First-principles data

Task: estimate the r²SCAN+rVV10 result for the (100) surface of C10H8CoN6O4S2 (P-1) (ending in 2 H (out of CH2O) over S and 2 C and, on the other side, ending in H over CO (out of CH2O) and H).
Answer: surface energy γ̄ (mean of top and bottom surfaces) 0.25 J m⁻², E_SS − E_V (filled surface states) 0.18 eV and directionally averaged mean tensile surface stress f 0.0 N/m

Task: estimate the r²SCAN+U result for the (001) surface of Ti15TaO32 (P-4m2) (ending in 4 O over Ti3Ta and, on the other side, ending in 4 O over 4 Ti, 4 O, 4 O, 4 Ti, 4 O, 4 O and 4 Ti).
Answer: surface energy γ̄ (mean of top and bottom surfaces) 1.26 J m⁻² and directionally averaged mean tensile surface stress f 2.8 N/m

Q: What does DFT-r2SCAN give for a (1 1 1) slab of cubic In5CaO8 (F-43m, no. 216) (terminated by half a plane of In over Ca and, on the other side, terminated by half a plane of In over In and 3 O)?
A: The surface energy γ̄ (mean of top and bottom surfaces) is 0.89 J m⁻² and the directionally averaged mean tensile surface stress f is 1.1 N/m.

Task: estimate the DFT-r2SCAN result for the (20-23) surface of SmZnTl (P63/mmc) (ending in half a plane of Zn over Sm and, on the other side, ending in half a plane of Zn over Tl).
Answer: surface energy γ̄ (mean of top and bottom surfaces) 1.07 J m⁻² and directionally averaged mean tensile surface stress f 0.7 N/m

Q: What does DFT-r2SCAN give for a (1 1 1) slab of cubic BiZnTi6 (Pm-3, no. 200) (terminated by Zn over 3 Ti and, on the other side, terminated by 3 Ti over Bi)?
A: The surface energy γ̄ (mean of top and bottom surfaces) is 1.60 J m⁻² and the directionally averaged mean tensile surface stress f is 0.3 N/m.

Q: What does DFT-r2SCAN give for a (0 1 0) slab of orthorhombic Sc4As3Se (Cmmm, no. 65) (terminated by Sc2AsSe over Sc2As2 and, on the other side, terminated by Sc2As2 over Sc2AsSe)?
A: The surface energy γ̄ (mean of top and bottom surfaces) is 0.70 J m⁻² and the directionally averaged mean tensile surface stress f is 1.7 N/m.

Q: What does r²SCAN+rVV10 give for a (1 0 1) slab of cadmium tin phosphide chalcopyrite (terminated by half a plane of P over Cd, P and Sn)?
A: The surface energy γ̄ (mean of top and bottom surfaces) is 0.86 J m⁻², the energy of the lowest unoccupied surface state below the CBM is 0.33 eV and the directionally averaged mean tensile surface stress f is 1.9 N/m.

Task: estimate the DFT-r2SCAN result for a (0 1 0) slab of orthorhombic NiLa4Si3 (Pmm2, no. 25) (terminated by La2NiSi over La2Si2 and, on the other side, terminated by La2Si2 over La2NiSi).
Answer: surface energy γ̄ (mean of top and bottom surfaces) 1.14 J m⁻² and directionally averaged mean tensile surface stress f 0.8 N/m

Task: estimate the r²SCAN+rVV10 result for a (1 1 0) slab of monoclinic ordered Ba0.5Sr0.5As3 (Cm, no. 8) (terminated by half a plane of Ba over As).
Answer: surface energy γ̄ (mean of top and bottom surfaces) 0.72 J m⁻² and directionally averaged mean tensile surface stress f 0.8 N/m

Task: estimate the DFT-r2SCAN result for a (1 0 0) slab of orthorhombic AlFeMn2 (Pmmm, no. 47) (terminated by MnAl over MnFe and, on the other side, terminated by MnFe over MnAl).
Answer: surface energy γ̄ (mean of top and bottom surfaces) 1.99 J m⁻² and directionally averaged mean tensile surface stress f 0.6 N/m

Task: estimate the DFT-r2SCAN result for the (11-21) surface of CaPdPb (P-62m) (ending in 2 Pd over 2 Ca and, on the other side, ending in Pd over Pb).
Answer: surface energy γ̄ (mean of top and bottom surfaces) 0.74 J m⁻² and directionally averaged mean tensile surface stress f 1.0 N/m

Q: What does DFT-r2SCAN give for a (0 0 1) slab of tetragonal AuPt4Mg5 (P4/mmm, no. 123) (terminated by Au over Mg and, on the other side, terminated by Mg over Pt, Mg, Pt, Mg, Pt, Mg and Pt)?
A: The surface energy γ̄ (mean of top and bottom surfaces) is 1.18 J m⁻² and the directionally averaged mean tensile surface stress f is 1.5 N/m.

Task: estimate the DFT-r2SCAN result for the (101) surface of Hf2Pd (I4/mmm) (ending in Pd over Hf and, on the other side, ending in Hf over Hf).
Answer: surface energy γ̄ (mean of top and bottom surfaces) 2.15 J m⁻² and directionally averaged mean tensile surface stress f 1.6 N/m

Q: What does DFT-r2SCAN give for a (1 0 0) slab of cubic NiSc (Pm-3m, no. 221) (terminated by Sc over Ni and, on the other side, terminated by Ni over Sc)?
A: The surface energy γ̄ (mean of top and bottom surfaces) is 1.98 J m⁻² and the directionally averaged mean tensile surface stress f is 0.6 N/m.

Q: What does DFT-r2SCAN give for a (1 1 -1) slab of monoclinic TaTi5O12 (C2/m, no. 12) (terminated by 3 O over 3 Ti and, on the other side, terminated by 3 O over Ti2Ta)?
A: The surface energy γ̄ (mean of top and bottom surfaces) is 1.00 J m⁻² and the directionally averaged mean tensile surface stress f is 0.4 N/m.

Task: estimate the DFT-r2SCAN result for a (1 1 1) slab of cubic InPt4Tb (F-43m, no. 216) (terminated by half a plane of In over Pt and, on the other side, terminated by half a plane of In over 3 Pt).
Answer: surface energy γ̄ (mean of top and bottom surfaces) 1.40 J m⁻² and directionally averaged mean tensile surface stress f 1.8 N/m

Task: estimate the r²SCAN+rVV10 result for a (1 3 1) slab of monoclinic Ge5Te6 (C2/m, no. 12) (terminated by Ge3Te3 (out of Ge5Te6) over Ge5Te6 and, on the other side, terminated by Ge2Te3 (out of Ge5Te6) over Ge5Te6).
Answer: surface energy γ̄ (mean of top and bottom surfaces) 0.36 J m⁻² and directionally averaged mean tensile surface stress f 0.2 N/m

Q: What does DFT-r2SCAN give for a (0 0 1) slab of orthorhombic Ti3GeC (Cmcm, no. 63) (terminated by Ti over C and, on the other side, terminated by TiGe over Ti)?
A: The surface energy γ̄ (mean of top and bottom surfaces) is 2.35 J m⁻² and the directionally averaged mean tensile surface stress f is 2.7 N/m.

Task: estimate the r²SCAN+rVV10 result for a (1 0 0) slab of tetragonal ordered In0.5Al0.5Sb (P-4m2, no. 115) (terminated by InSb over AlSb and, on the other side, terminated by AlSb over InSb).
Answer: surface energy γ̄ (mean of top and bottom surfaces) 0.65 J m⁻², energy of the lowest unoccupied surface state below the CBM 0.26 eV and directionally averaged mean tensile surface stress f 0.5 N/m

Task: estimate the DFT-r2SCAN result for the (100) surface of Sc6Pd7Al16 (Fm-3m) (ending in 4 Al over Sc and, on the other side, ending in 4 Al over Sc4Pd3).
Answer: surface energy γ̄ (mean of top and bottom surfaces) 1.56 J m⁻² and directionally averaged mean tensile surface stress f 0.5 N/m

Task: estimate the DFT-r2SCAN result for a (1 0 0) slab of cubic GaCoFeTa (F-43m, no. 216) (terminated by FeCo over TaGa and, on the other side, terminated by TaGa over FeCo).
Answer: surface energy γ̄ (mean of top and bottom surfaces) 2.74 J m⁻² and directionally averaged mean tensile surface stress f 4.5 N/m

Q: What does DFT-r2SCAN give for the (211) surface of Cu2CdO4 (I41/a) (ending in O over CdO and, on the other side, ending in Cu over O)?
A: The surface energy γ̄ (mean of top and bottom surfaces) is 1.35 J m⁻² and the directionally averaged mean tensile surface stress f is 1.6 N/m.

Task: estimate the DFT-r2SCAN result for a (10-11) slab of hexagonal IrRhMg4Ge2 (P-6m2, no. 187) (terminated by half a plane of Mg over Mg, MgGe and Ir and, on the other side, terminated by half a plane of Mg over MgGe and Rh).
Answer: surface energy γ̄ (mean of top and bottom surfaces) 1.30 J m⁻² and directionally averaged mean tensile surface stress f 1.4 N/m

Q: What does DFT-r2SCAN give for a (0 0 1) slab of tetragonal CoLuC (P4_2/mmc, no. 131) (terminated by half a plane of Lu over CoC)?
A: The surface energy γ̄ (mean of top and bottom surfaces) is 2.39 J m⁻² and the directionally averaged mean tensile surface stress f is 0.4 N/m.

Q: What does DFT-r2SCAN give for a (1 0 0) slab of cubic double perovskite GaSr2SbO6 (terminated by GaSbO4 over Sr2O2 and, on the other side, terminated by Sr2O2 over GaSbO4)?
A: The surface energy γ̄ (mean of top and bottom surfaces) is 1.32 J m⁻², the E_SS − E_V (filled surface states) is 0.35 eV, the energy of the lowest unoccupied surface state below the CBM is 0.91 eV and the directionally averaged mean tensile surface stress f is 2.1 N/m.

Task: estimate the r²SCAN+rVV10 result for a (1 0 3) slab of tetragonal Bi4Ba10O3 (I4/mmm, no. 139) (terminated by Ba over BaO and, on the other side, terminated by BaO over Ba).
Answer: surface energy γ̄ (mean of top and bottom surfaces) 0.56 J m⁻² and directionally averaged mean tensile surface stress f 0.4 N/m

Task: estimate the DFT-r2SCAN result for a (0 0 1) slab of tetragonal Cr5B3 (I4/mcm, no. 140) (terminated by B over 2 Cr and, on the other side, terminated by 2 Cr over CrB2).
Answer: surface energy γ̄ (mean of top and bottom surfaces) 3.64 J m⁻² and directionally averaged mean tensile surface stress f 0.4 N/m

Q: What does DFT-r2SCAN give for a (0 0 1) slab of monoclinic ordered CaAuIn0.5Al1.5 (Cm, no. 8) (terminated by half a plane of Al over CaAu and, on the other side, terminated by half a plane of Al over In)?
A: The surface energy γ̄ (mean of top and bottom surfaces) is 1.11 J m⁻² and the directionally averaged mean tensile surface stress f is 0.9 N/m.

Task: estimate the DFT-r2SCAN result for the (001) surface of Sr5AgGa2 (I4/mcm) (ending in Ag over 2 Sr and, on the other side, ending in 2 Sr over SrGa2).
Answer: surface energy γ̄ (mean of top and bottom surfaces) 0.43 J m⁻² and directionally averaged mean tensile surface stress f -0.8 N/m

Q: What does DFT-r2SCAN give for a (1 0 0) slab of cubic HoB12 (holmium dodecaboride) (Fm-3m, no. 225) (terminated by 4 B over 4 B and, on the other side, terminated by HoB4 over 4 B)?
A: The surface energy γ̄ (mean of top and bottom surfaces) is 2.73 J m⁻² and the directionally averaged mean tensile surface stress f is 2.1 N/m.

Q: What does DFT-r2SCAN give for a (0 0 1) slab of tetragonal Ni4Ti2HfSb4 (I-42m, no. 121) (terminated by HfSb2 over 2 Ni and, on the other side, terminated by 2 Ni over Sb)?
A: The surface energy γ̄ (mean of top and bottom surfaces) is 1.74 J m⁻² and the directionally averaged mean tensile surface stress f is 1.1 N/m.

Task: estimate the DFT-r2SCAN result for a (10-10) slab of hexagonal PbAgEr (P-62m, no. 189) (terminated by PbAgEr over Ag and, on the other side, terminated by Ag over Pb).
Answer: surface energy γ̄ (mean of top and bottom surfaces) 1.10 J m⁻² and directionally averaged mean tensile surface stress f 0.9 N/m